Compound  Symmetry  Functional  Result
CaSnO3(001) [Pnma]/Co3O4(110) [Fd-3m], coincidence cell 2  -  r²SCAN+rVV10 with HSE06 band edges  E_v(CaSnO3) - E_v(Co3O4) -1.61 eV; E_c(CaSnO3) - E_c(Co3O4) -0.606 eV
Ta(100) [Im-3m]/PtSn(10-11) [P6_3/mmc], coincidence cell 4  -  r²SCAN+rVV10  ideal work of separation (W_sep) 4.27 J/m2; closest atomic contact across the interface 2.61 Å; work function difference (Ta minus PtSn) -0.911 eV
Ba3SrPb2Ti2O12  R-3  r²SCAN  E_f -2.65 eV atom⁻¹
F-43m CuBr(110) on C2 BaTi2O5(10-1)  -  r²SCAN+rVV10 with HSE06 band edges  E_v(CuBr) - E_v(BaTi2O5) 1.85 eV; E_c(CuBr) - E_c(BaTi2O5) 0.462 eV